Computed values

(2×1) Ge(100) with one hydrogen atom chemisorbed on each atom of the surface dimers, etch step (*Ge)2(*GeH)Ge• + CH2F2(g) → (*Ge)2(*GeH)GeF + CH2F(g) (the dangling bond taking F from CH2F2), periodic slab with a lateral area of 1.28 nm²; transition-state theory on r2SCAN+rVV10 (remark: this method missed its lab check on barriers; semilocal DFT tends to lower or remove radicals' barriers); log₁₀ of the barrier-crossing rate (s⁻¹ per free site) from the gas phase at 25 °C and 1 Torr: -13.6; log₁₀ of the barrier-crossing rate (s⁻¹ per free site) from the gas phase at 250 °C and 1 Torr: -6.4; log₁₀ of the barrier-crossing rate (s⁻¹ per free site) from the gas phase at 600 °C and 1 Torr: -2.3; log₁₀ of the surface reaction rate constant k (s⁻¹) from the adsorbed state at 25 °C: -6.6; log₁₀ of the surface reaction rate constant k (s⁻¹) from the adsorbed state at 250 °C: 1.8
hydroxylated α-quartz SiO₂(101̄0) with 7.6 vicinal silanols nm⁻², etch step (*O)Si(OH)3 + H2O(g) → *OH + Si(OH)4(g) (H2O breaking the last Si-O back bond; once the site has reacted with 2 H2O), periodic slab with a lateral area of 1.31 nm²; transition-state theory on rev-vdW-DF2//r2SCAN+rVV10 (remark: r2SCAN+rVV10 missed its lab check on barriers; the products lie above the transition state); log₁₀ of the barrier-crossing rate (s⁻¹ per free site) from the gas phase at 250 °C and 1 Torr: -3.8; log₁₀ of the barrier-crossing rate (s⁻¹ per free site) from the gas phase at 600 °C and 1 Torr: -1.3; log₁₀ of the surface reaction rate constant k (s⁻¹) from the adsorbed state at 25 °C: -8.7; log₁₀ of the surface reaction rate constant k (s⁻¹) from the adsorbed state at 250 °C: 0.8; log₁₀ of the surface reaction rate constant k (s⁻¹) from the adsorbed state at 600 °C: 5.8